DFT results

Within PBEsol, CuTa2W2 (I4/mmm) is found to have a volume of 15.7 Å³/atom.
Ag2AlGaSSe3 (P1) was studied in r2SCAN+D3(BJ)-ATM+SOC, where its volume equals 23.4 Å³/atom.